Ti$_{3}$Nb$_{3}$Al$_{2}$C$_{4}$ (P3m1), [11-20] axis strained uniaxially by +2%; DFT (PBEsol); lattice parameter along the a axis: 3.082 angstrom; lattice parameter c: 18.53 angstrom; volumetric mass density: 5.646 g/cm3; average nearest-neighbour interatomic distance: 2.246 angstrom; shortest bond length from C to its first coordination sphere: 2.061 angstrom; maximum first-shell C–neighbour separation r$_{max}$: 2.214 angstrom
D022 VAl3 (I4/mmm); DFT (PBE); elastic stiffness c33: 261.1 GPa; elastic stiffness c44: 100.7 GPa; Poisson's ratio ν$_{H}$ in the Hill approximation: 0.177; aggregate compressional wave velocity V$_{P}$: 8.263 km s⁻¹; S-wave velocity of the polycrystalline material: 5.174 km s⁻¹; Debye temperature from elastic constants: 691.8 K
fluorite-type PtSn$_{2}$; CHGNet 0.3.0 (machine-learned potential); shear modulus (VRH average): 3.33 GPa; Hill-averaged Young's modulus: 9.88 GPa; elastic stiffness c11: 109.9 GPa; elastic stiffness c12: 86.16 GPa; elastic stiffness c44: 0.87 GPa; Poisson's ratio ν$_{H}$ in the Hill approximation: 0.482
InCoAgPd3 (P3m1); LDA (VWN); magnetization M: 0.32 Bohr magnetons per atom
CdHgTe2 (P-4m2); DFT (PBEsol); ΔH$_{f}$: -0.24 eV/atom
Al2SeS (P-6m2); DFT (LDA); lowest ω$_{opt}$(Γ) (< 0 if imaginary): 23.44 cm⁻¹
rock-salt SnS (Fm-3m); MACE-MPA-0 (machine-learned potential); incompressibility: 58 GPa [experimental value: SnS (alpha): bulk modulus 36.6 GPa]
ordered Na$_{0.5}$Li$_{0.5}$NbS$_{3}$ (R32); DFT (r2SCAN) (remark: doubtful: it includes the strain energy of another functional's geometry); ΔH$_{f}$: -1.02 eV/atom